Calculated properties

Task: estimate the B2GP-PLYP-D3(BJ)//ωB97X-D3(BJ) result for the ionizing collision of an electron with a free AlH3(PH3) molecule producing AlH2(PH3) + H⁺ + 2e (remark: not checked against measurements).
Answer: thermochemical threshold energy at 0 K 17.10 eV